Calculated properties

Within rev-vdW-DF2, ordered Zr0.25Ti0.75O2 (No. 115) (biaxially strained by -1.2% in the (110) plane) is found to have an energy relative to the unstrained cell of 2.324 meV/atom and a mean in-plane stress, positive in tension of -2.489 GPa.